DFT results

Ga₂In₂Se₃Te, 2D sheet, biaxially strained in plane by +3%
functional: DFT-PBEsol
energy difference ΔE with respect to the unstrained lattice: 11.14 meV/atom

AgAl (space group C2/m), (100) plane strained biaxially by +1%
functional: EAM (force field)
energy difference ΔE with respect to the unstrained lattice: 1.582 meV/atom
average of the two in-plane principal stresses (tension taken as positive): 1.461 GPa